At the DD-RSH-CAM level, silver in an interstitial position in ordered Ga0.5Al0.5Sb (P-4m2) (alloy with ordered site occupancies) shows a minimum Ag–Ga interatomic distance in charge state +1 of 2.75 Å.